Calculated properties

Calculations on U3Ru2NiAl3 (P-62m) with DFT-PBEsol yield a lowest zone-center optical phonon frequency (negative if imaginary) of 59.92 cm⁻¹.

With rSCAN, we obtain for Cr1 Mo4 (I4/m) a density of states within about 0.2 eV of the Fermi energy of 0.634 states/eV per atom.

Calculations on Ga1 O6 Sc1 Y2 (R-3) (on the lattice of Y2ScAlO6) with GW (G0W0 from HSE06) yield a calculated bandgap energy of 7.0 eV.

With r2SCAN+D3(BJ), we obtain for CBr3F3Ge (C2/m) (at 4 GPa) a calculated bandgap energy of 3.6 eV.

Calculations on Al2 La1 Si1 Zn1 (I4mm) with DFT (LDA) yield a density of states within about 0.2 eV of the Fermi energy of 0.498 states/eV per atom.

Calculations on Ba1 Mg1 S2 (Pmmn) with DFT-PBEsol yield a lowest zone-center optical phonon frequency (negative if imaginary) of 56.70 cm⁻¹, an average electronic part of the relative permittivity of 5.191 and a long-wavelength index of refraction (isotropic average) of 2.278.

Calculations on Ba1 Bi1 Hg1 Na1 (F-43m) with DFT-HSE06 yield a volume per atom of 34 Å³ per atom.

With DFT-HSE06, we obtain for B4 Rh2 Ta1 (Immm) a lowest zone-center optical phonon frequency (negative if imaginary) of 110.7 cm⁻¹.

With r2SCAN+D3(BJ), we obtain for S2 Se4 Ti2 W1 (P3m1) (-1% biaxial strain in the (0001) plane) a unit cell dimension a of 3.321 Å, a unit cell dimension c of 19.61 Å, a mass density of 5.847 g/cm^3, an average distance from each atom to its closest neighbor of 2.496 Å, a shortest W nearest-neighbour distance of 2.442 Å and a distance from tungsten to the furthest atom in its first coordination sphere of 2.442 Å.

Calculations on C1 Li1 Ru3 (Pm-3m) with DFT (LDA) yield a density of states within about 0.2 eV of the Fermi energy of 1.251 states/eV per atom.

With DFT-r2SCAN, we obtain for Zr2Sc4FeAs2 (Amm2) a mass density of 5.326 g/cm^3, an average distance from each atom to its closest neighbor of 2.748 Å, a unit cell dimension a of 3.728 Å, a b lattice parameter of 12.70 Å, a unit cell dimension c of 7.480 Å and a first-shell ⟨d⟩ at the Sc site of 3.156 Å.

Calculations on Mn2CoSi3 (Cmmm) (+4.5% uniaxial strain along [100]) with DFT-r2SCAN yield a net magnetization of 0.0 μ_B/atom.